When the removal of one surface atom as PBr3(g) on Br adsorbed on clean InP(110), coverage 8.2 nm⁻² (simulation cell with a 1.47 nm² cross-section parallel to the surface) is calculated with RPBE//r2SCAN+rVV10 (remark: not checked against measurements; a rebuilt layer, which a real surface needn't reach; an upper bound), the energy required for removal at the least strongly held site found, any ligands being taken from the surface is 1.66 eV.